Computed values

Crystal; Space group; Method; Remark; Energy of mixing from MgCd2S2Te and MgCd2Se2Te in the Imm2 structure [meV/atom]
MgCd2SeSTe; Cm; HSE06; doubtful: it includes the strain energy of another functional's geometry; 1.324